DFT results

GeSi2N4 (010) (P21/m, #11), 4.4 Å thick by PBEsol (remark: doubtful: it includes the strain energy of another functional's geometry) => γ_surf 2.80 J/m²
CuCd2ScS4 (I-42m, #121) by PBEsol => enthalpy of formation -0.89 eV atom⁻¹
InGa3Al2N6 (Cm, #8), neutral missing Ga atom (site 1 of 3), supercell size: 36 atoms by LDA => average outward displacement of the defect's nearest neighbors 0.246 Å, greatest distance moved by any host atom 0.283 Å
Ti3TaAl8 (Imm2) by PBEsol => lattice constant a 3.929 Å, b 3.942 Å, c-axis lattice parameter 24.19 Å